First-principles data

compound & space group & system & functional & remark & result \\
\hline
gaseous LaCl3(OMe2) & - & name: trichloro(dimethyl ether)lanthanum & r2SCAN-D4//ωB97X-D3(BJ) & not checked against measurements & IP_vert 9.80 eV; adiabatic ionisation potential (AIP) 9.36 eV; adiabatic electron affinity 0.72 eV; vertical photodetachment energy of the anion 1.26 eV \\
pyridine adsorbed on bare GaN(10-10) & - & associative (non-dissociative) adsorption at 1.01 nm⁻² & r2SCAN+rVV10 & - & Q$_{Bader}$(adsorbate), net 0.09 e; ΔE$_{vac}$ on adsorption -1.64 eV \\
an O vacancy near the interface of HfSiO4 on Si(001) & - & 0.4 Å into the amorphous HfSiO4 from interface 1, the upper (001) face of Si against HfSiO4, total charge +1, reaction: H in the O vacancy → the vacancy + H on a nearby anion & HISS + transition-state theory with a kT/h prefactor & one path at one site in one model; not checked against measurements & log₁₀ of the forward reaction rate (s⁻¹) including zero-point energy at 125 °C -12.7; log₁₀ of the forward reaction rate (s⁻¹) including zero-point energy at 400 °C -2.0 \\
isolated system of two neutral silicon atoms & - & spin treatment: unrestricted, state: lowest found & scalar-relativistic Hartree-Fock & unlike r2SCAN's & number of unpaired electrons (n$_α$ − n$_β$) at r = 0.125 Å 2 \\
*Si$_2$H$_6$ → *SiH$_3$SiH$_2$ + *H on (CH$_3$)$_3$CN*-precovered Mo(110), 1.7 (CH$_3$)$_3$CN* nm⁻² & - & surface cell area 1.75 nm² & rev-vdW-DF2 & this method missed its lab check on clean surfaces' barriers; the saddle is mainly another motion than the bond's breaking & E$_a$ of the reverse step, with the products adsorbed apart as the reference 3.01 eV; apparent activation energy relative to the gas-phase reactant -0.25 eV \\
iridium & Fm$\bar{3}$m & freestanding (111) thin film (t = 1.11 nm), 5 layers of atoms, upper face decorated with ordered oxygen adatoms at an areal density of 7.8 nm⁻² & PBEsol on rescaled r2SCAN geometries & not checked against measurements & E$_{ads}$ per O atom (vs. ½ O$_2$, negative = exothermic, ZPE excluded) -1.82 eV \\
thermal ALD of Ru on Ru(0001) from Ru(EtCp)(dmpd), then HI, then H2 & - & doses: 10 Pa for 2 s then 100 Pa for 10 s then 100 Pa for 10 s, with 5 s purges, dmpd: 2,4-dimethylpentadienyl & a mean-field microkinetic model on optB88-vdW//rev-vdW-DF2 (worse than guessing on published processes) & this model missed its lab check; the model has no sink for the precursor's carbon, so any that stays limits growth; self-limited growth, with solid C favoured & net GPC (Ru, 400 °C) 0.17 atoms/nm² \\
decomposition SiHI$_2$* → SiHI* + I* over Ni-terminated δ-Ni$_2$Si(100), indexed with b < a < c & - & - & harmonic transition-state theory on optB88-vdW//rev-vdW-DF2 & the same calculation in rev-vdW-DF2 missed its lab check on barriers; no saddle was found on the path; further bonds break past the saddle & log10 of the forward rate constant in s⁻¹ at 200 °C 13.0; log10 of the forward rate constant in s⁻¹ at 300 °C 13.1; log10 of the forward rate constant in s⁻¹ at 400 °C 13.1; lg(k$_{rev}$/s⁻¹) at 300 °C, site-normalised, unit coverages 8.4 \\
low-density amorphous structure of InGaZnO$_4$ at 5.24 grams per cubic centimetre & - & O atom (bonded to 1 In, 1 Ga and 1 Zn; 2.97 Å from the defect) at an O vacancy holding one H (charge +1; as H on metal; the missing O was bonded to 2 Ga and 1 Zn; nearest metals Ga at 1.7 Å, Zn at 1.8 Å, Ga at 2.8 Å, Zn at 3.4 Å and Ga at 3.7 Å) & r²SCAN & such values missed their lab check; a learned potential made the glass; the structure isn't a minimum in HSE06; includes a lasting rearrangement of the glass & ¹⁷O quadrupolar coupling constant C_Q 6.28 MHz; EFG tensor asymmetry 0.38 \\
HZO & P2$_1$ & N$_\text{i}$ defect, ordered alloy & DD-RSH-CAM & a lower state may be missing; a further charge may be stable; this method missed its lab check & highest stable charge q 3 e; lower limit of the stable charge states -3 e \\
amorphous In-Zn-O with In:Zn = 1:3 & - & O atom (bonded to 3 In and 1 Zn; 3.62 Å from the defect) at an O vacancy (charge 0; the missing O was bonded to 1 In and 3 Zn; nearest metals Zn at 1.7 Å, Zn at 1.9 Å, In at 2.2 Å, Zn at 2.4 Å and Zn at 3.1 Å) & r²SCAN & such values missed their lab check; a learned potential made the glass; it may ionize in a larger cell & ¹⁷O quadrupolar coupling constant C_Q 3.35 MHz; EFG tensor asymmetry 0.73 \\
beta-Ga2O3 & C2/m & Ni on Ga's site, charge 0, spin 1/2, on the Ga site with 6 O at a mean 2.00 Å, about C1 symmetry, nucleus: Ni with 6 O at 1.89 to 2.12 Å, part of the defect and with the most spin & HSE06 & transition-metal guests' couplings missed their lab check; the orbital term is left out, and may be large & dipolar hyperfine parameter T for ⁶¹Ni (A$_∥$ = A$_{iso}$ + 2T) -72.2 MHz \\
amorphous indium gallium zinc oxide with an atomic ratio of In:Ga:Zn = 3:1:2 & - & O atom (bonded to 3 In; 2.84 Å from the defect) at an O vacancy holding one H (charge +1; as H on metal; the missing O was bonded to 2 In, 1 Ga and 1 Zn; nearest metals Zn at 1.8 Å, In at 2.0 Å, In at 2.1 Å, Ga at 2.8 Å and Ga at 3.5 Å) & r²SCAN & such values missed their lab check; a learned potential made the glass & ¹⁷O quadrupolar coupling constant C_Q 4.83 MHz; EFG tensor asymmetry 0.84 \\
a-Al$_2$O$_3$ with an OH site density of 7.2 sites/nm² & - & reaction O-H* + WCl5 → O-WCl4* + HCl at a full inhibitor layer of acetylacetone (enol) (bound by Hacac + OH* → C5H7O2* + H2O; 3.6 per nm²), less one molecule per cell,, 1.11 nm² supercell & rev-vdW-DF2//r2SCAN+rVV10 & not checked against measurements; one patch of a glass that a learned potential made; the slab has a lower form; the top may be a constrained point on the way into the layer & ΔE‡ relative to the separated reactants -0.38 eV; change in transition-state energy on inhibition, inhibited minus uninhibited, most favourable site on each surface 0.83 eV \\
(101) surface of α-cristobalite SiO$_2$ with 4.9 Q³ silanols/nm² & - & band of the O-H stretch of weakly hydrogen-bonded OH bonded to Si (one mode per cell) at the reacting site after the step O-HfCl3* + H2S → O-HfCl2(SH)* + HCl (earlier: HfCl4 binds at O-H and loses Cl as HCl), cell area 1.6 nm² & rev-vdW-DF2 & the product may have lower forms & average bond length for the stretching mode 0.993 angstrom \\
the gas-phase reaction AlH2(nPr) → AlH3 + propene & - & - & ωB97M-V//PBE0-D3(BJ) & not checked against measurements & reaction enthalpy at 298 K 111.2 kJ mol⁻¹; reaction Gibbs free energy at 298 K and 1 bar 71 kJ mol⁻¹; reaction Gibbs free energy at 500 K and 1 bar 43 kJ mol⁻¹; reaction Gibbs free energy at 700 K and 1 bar 15 kJ mol⁻¹ \\
an adatom of O on free-standing monolayer GeSe (puckered) & - & - & rev-vdW-DF2 & the same atoms are lower as another defect; not checked against measurements & zero-charge defect formation energy, O$_2$ gas reservoir -0.95 eV \\
amorphous Si3N4 with 4.3 NH2 and 4.3 NH per nm² & - & reaction N-H* + AlH3(NMe3) → N-AlH2(NMe3)* + H2 (AlH3(NMe3) = trihydrido(trimethylamine)aluminium), 1.16 nm² cell & rev-vdW-DF2//r2SCAN+rVV10 & r2SCAN+rVV10 missed its lab check on barriers; its edge-sharing tetrahedra may be unusually reactive; one patch of a glass that a learned potential made; the slab has a lower form & activation energy from the adsorbed state 1.29 eV; ΔE‡ relative to the separated reactants 0.29 eV \\
the gas-phase dissociation Zn(OH)(Me-amd) → Zn(OH) + Me-amd & - & Me-amd: N,N'-dimethylacetamidinato & B2GP-PLYP-D3(BJ)//ωB97X-D3(BJ) & not checked against measurements & D_0 3.75 eV \\
gas-phase dissociative ionization e⁻ + GeH2(OMe) → GeH2 + OCH3⁺ (rearranged) + 2 e⁻ & - & - & r2SCAN-D4//ωB97X-D3(BJ) & not checked against measurements & thermochemical reaction threshold ΔE(0 K) 10.11 eV \\
polar o-Hf$_{0.5}$Zr$_{0.5}$O$_2$ with 6.25% of the cations replaced by Si & - & (111) film, in-plane biaxial strain -2%, a single quasi-random Hf$_{15}$Zr$_{15}$Si$_2$O$_{64}$ configuration & r2SCAN+rVV10 & - & volume per cation site 32.76 Å3; mean polar displacement of the anions from their fluorite sites 0.221 angstrom; σ$_∥$ (mean in-plane stress, tensile positive) -6.6 GPa \\
initially bare Cu(110), after adsorbing 5.6 Cl per nm² & - & 0.72 nm² cell & r2SCAN+rVV10 & - & Q$_{Bader}$ (mean) of added Cl bound to 2 Cu -0.51 e; average Cl–Cu bond length of added Cl bonded to 2 Cu 2.216 angstrom \\
the reaction CH3C* → CH2C* + H* on Al-terminated Al3Ta(110) & - & - & rev-vdW-DF2 & not checked against measurements & reaction energy with each species adsorbed separately 0.54 eV \\
m-phase ZrO$_2$(010) film between TiN(001) contacts with 5.5 added oxygen atoms per square nanometer & - & Ti atom (bonded to 1 O at 1.97 Å and 5 N at 2.08 to 2.18 Å; 4.2 Å from the defect's centre; in the electrode's outer plane) at H on O's site (2.0 Å into the monoclinic ZrO2(010) from the electrode's outer plane) in a stack & LAK ΔSCF on r2SCAN geometries & atoms' shifts narrowly missed their lab check; one small model of the interface; includes a wider rearrangement of the stack; atoms move off their sites & Ti 2p3/2 BE (vs. E$_F$, calibrated to one measured line) 455.76 eV; Ti 2p BE shift vs. the mean BE inside the defect-free electrode 0.84 eV \\
amorphous indium gallium zinc oxide with an atomic ratio of In:Ga:Zn = 4:2:3 & - & In atom (with a share of the trapped electrons; neighbours O at 2.06, 2.24 and 2.29 Å; H at 2.13 Å; nearest metal In at 2.75 Å; 1.7 Å from the defect) at an O vacancy holding one H (charge -1; as H on metal; the missing O was bonded to 3 In; nearest metals In at 1.7 Å, In at 2.1 Å, In at 2.3 Å, Ga at 3.0 Å and Zn at 3.1 Å) & HSE06 on r2SCAN geometries & such values missed their lab check, which had only other elements; a learned potential made the glass; it may ionize in a larger cell; metals trap two of the electrons, and in HSE06 such forms are almost never as stable as charge +1 & ¹¹⁵In C_Q -338 MHz; EFG tensor asymmetry 0.55 \\
fluorosilicate glass (SiOF) with 7% F (modelled as Si36F8O68) & - & one Kr atom & transition-state theory on r2SCAN+rVV10 & not checked against measurements; the glass is a bond-switching model; may hold only below about 10^5 Pa; uncertain by an order of magnitude or more; a real film may be far more permeable & log10 permeability in mol/(m s Pa) at 25 °C (dilute-gas limit, median of 5 cells) -30.1 \\
Mo at the Σ5 (001) twist GB in fcc Rh & - & areal solute density 1/0.72 nm⁻² & r²SCAN & not checked against measurements & E(solute at its most stable site on either fracture surface) − E(solute on a substitutional site in bulk Rh) -0.37 eV \\
C dangling bond back-bonded to three Si atoms near the interface of SiO$_2$ on the polar (0001) and (000-1) faces of 4H-SiC & - & 0.8 Å into the 4H-SiC from interface 2, the C face, (000-1), of 4H-SiC against SiO2, total charge 0, reaction: C• + HF → C-F + H & RPBE & one path at one site in one model; not checked against measurements & energy of the initial state with respect to the neutral dangling bond plus free HF 1.27 eV; energy of the transition state with respect to the neutral dangling bond plus free HF 3.61 eV; energy change from the isolated neutral dangling bond and gaseous HF to the final state 2.69 eV; asymptotic reaction energy (separated reactants to separated products) 2.47 eV \\
one Na atom on free-standing monolayer GaS with one S vacancy in the upper face & - & - & RPBE on r2SCAN+rVV10 geometries & not checked against measurements & through-layer migration barrier for an atom landing on the upper face, relative to its landing site 3.02 eV; bottom-to-top penetration barrier (E$_b$) from the as-landed adsorbed state 3.19 eV \\
clean Si0.75Ge0.25(001)-2×1, strained to the lattice of Si (−1.0%) & - & reaction SiH3CH3(g) → SiH2CH3* + H* (dissociative adsorption) at the two atoms of one dimer (bare Ge and bare Ge), 2.36 nm² cell & transition-state theory on HSE06-D3(BJ)//r2SCAN+rVV10 & r2SCAN+rVV10 missed its lab check on barriers; one random arrangement of the alloy & log10(k/s⁻¹) from the adsorbed state at 800 °C 9.2; log10(k/s⁻¹) from the adsorbed state at 1000 °C 9.7 \\
gas-phase dissociative electron attachment e⁻ + ZnEt(NCO) → ZnEt + NCO⁻ & - & - & r2SCAN-D4//ωB97X-D3(BJ) & not checked against measurements & thermochemical reaction threshold ΔE(0 K) 1.05 eV \\
Ag & Fm-3m & Cu-In pair (Cu on Ag's site and In on Ag's site), 108-site supercell & r²SCAN & - & pair separation r(Cu–In) for the most stable structure identified 2.87 angstrom \\